DFT results

According to r2SCAN, CrRhAs [#189] has a bulk modulus B of 161 GPa.
At the r²SCAN+rVV10 level, AgCd<sub>2</sub>AlTe<sub>4</sub> [#82] shows a magnetic moment of 0.00 Bohr magnetons per atom.
At the HSE06+D3 level, HfBr<sub>2</sub>F<sub>2</sub> [#123] shows a calculated smallest direct band-gap energy E<sub>g</sub>,dir of 3.93 eV, a calculated band gap including spin-orbit coupling of 3.73 eV, a theoretical density of 4.22 g/cc and a formation energy ΔE<sub>cp</sub> relative to the most competing phases of 97 meV atom⁻¹.
According to r2SCAN, Ta<sub>2</sub>GaC MAX phase [#194] has an adsorption energy E<sub>ads</sub> of O at the r2SCAN level of -2.717 eV.